## AlGaTe3 in Cc, +2% biaxial strain in the (100) plane, other dimensions held
HSE results
mean distance to the nearest neighbour: 2.606 Å
shortest distance from Te to its first shell of neighbours: 2.562 Å
longest distance from Te to its first shell of neighbours: 2.700 Å